Calculated properties

HSE predicts that Rb$_{2}$Tl$_{3}$InCl$_{6}$ (space group C2/m, No. 12) has a calculated band gap of 3.19 eV.
r²SCAN gives Au$_{2}$AgSb (space group Pmmm, No. 47) a calculated band gap of 0.00 eV.